Simulation summary

Within r2SCAN+U, MgCrSF5 (P-1) is found to have an electron mass (at 9° from [011]) of 0.82 m_e, an electron mass (at 24° from [101]) of 3.0 m_e and an electron mass (at 19° from [110]) of 8.1 m_e.

Within r2SCAN+rVV10, Br$_{6}$KPbSb (P$\bar{3}$1c) is found to have an electron mass (in the ab plane) of 0.58 m_e and an electron mass (along c) of 1.7 m_e.